polar orthorhombic hafnium oxide in Pca2₁, hydrogen at an interstitial site adjacent to nitrogen incorporated on the oxygen sublattice (Hᵢ–N_O), charge -1, spin 1/2, on the O site with 3 Hf at a mean 2.10 Å, about C1 symmetry, nucleus: O with 1 H at 2.00 Å and 4 Hf at 2.12 to 2.24 Å, 2.21 Å from the atom with the most spin; r2SCAN on HSE06 geometries (remark: this charge is never the stable one; the electron may be partly the host's own; in a test radical the isotropic part was over 25% off the all-electron value); a_iso(¹⁷O) -17.1 MHz; ¹⁷O anisotropic HFCC A_aniso (A∥ = A_iso + 2A_aniso) -5.80 MHz
HfZrO4 in Pc, Ga on Hf's site next to a vacancy of O, polar orthorhombic phase, Hf and Zr in alternate (001) planes, charge +2, spin 1/2, on the O site with 2 Hf and 1 Zr at a mean 2.11 Å, about C1 symmetry, nucleus: O with 1 Hf at 2.07 Å, 2 Zr at 2.07 to 2.19 Å and 1 Ga at 2.37 Å, 2.71 Å from the atom with the most spin; hybrid DFT (HSE06); a_iso(¹⁷O) -8.56 MHz; ¹⁷O anisotropic HFCC A_aniso (A∥ = A_iso + 2A_aniso) -6.01 MHz; ¹⁷O CQ -1.56 MHz; asymmetry parameter η 0.22; Voronoi spin population of the atom 0.032 electrons; integrated s spin density inside the atomic PAW sphere 0.001 electrons
α-alumina, oxygen interstitial adjacent to hafnium incorporated on the aluminum sublattice (Oᵢ–Hf_Al), charge 0, spin 1/2, about C1 symmetry, nucleus: O with 3 Al at 1.79 to 1.99 Å and 1 Hf at 2.00 Å, 3.77 Å from the atom with the most spin; DD-PBE0 on HSE06 geometries (remark: this charge is never the stable one); a_iso(¹⁷O) -10.1 MHz; ¹⁷O anisotropic HFCC A_aniso (A∥ = A_iso + 2A_aniso) -5.77 MHz; ¹⁷O CQ 2.66 MHz; Voronoi spin population of the atom 0.029 electrons
baddeleyite (zirconia), lead incorporated on the zirconium sublattice (Pb_Zr), charge -1, spin 1/2, about C1 symmetry, nucleus: O with 3 Zr at 2.10 to 2.22 Å and 1 Pb at 2.43 Å, 2.43 Å from the atom with the most spin; r2SCAN on HSE06 geometries (remark: this charge is never the stable one; in a test radical the isotropic part was over 25% off the all-electron value); a_iso(¹⁷O) -37.3 MHz; ¹⁷O anisotropic HFCC A_aniso (A∥ = A_iso + 2A_aniso) -7.66 MHz
beta-gallium oxide in C2/m, carbon incorporated on the oxygen sublattice adjacent to carbon incorporated on the oxygen sublattice (C_O–C_O), charge +1, spin 1/2, on the O site with 3 Ga at a mean 1.91 Å and the O site with 3 Ga at a mean 1.91 Å, about Ci symmetry, nucleus: O with 3 Ga at 1.83 to 1.95 Å, 2.72 Å from the atom with the most spin, mean of 2 alike; r2SCAN on HSE06 geometries (remark: in a test radical the isotropic part was over 25% off the all-electron value); a_iso(¹⁷O) -8.04 MHz; ¹⁷O anisotropic HFCC A_aniso (A∥ = A_iso + 2A_aniso) -3.32 MHz
hafnon (hafnium silicate), titanium incorporated on the hafnium sublattice (Ti_Hf), charge -1, spin 1/2, about D2d symmetry, nucleus: O with 1 Si at 1.62 Å and 2 Hf at 2.12 to 2.25 Å, 4.05 Å from the atom with the most spin, mean of 8 alike; hybrid DFT (HSE06); a_iso(¹⁷O) -0.21 MHz; ¹⁷O anisotropic HFCC A_aniso (A∥ = A_iso + 2A_aniso) -0.19 MHz; Voronoi spin population of the atom 0.000 electrons
low quartz (silica), potassium at an interstitial site adjacent to carbon incorporated on the oxygen sublattice (Kᵢ–C_O), charge +1, spin 1, about C1 symmetry, nucleus: O with 2 Si at 1.61 to 1.62 Å, 2.77 Å from the atom with the most spin; PBEsol on HSE06 geometries; a_iso(¹⁷O) -1.05 MHz; ¹⁷O anisotropic HFCC A_aniso (A∥ = A_iso + 2A_aniso) -2.94 MHz; ¹⁷O CQ -4.88 MHz; Voronoi spin population of the atom 0.042 electrons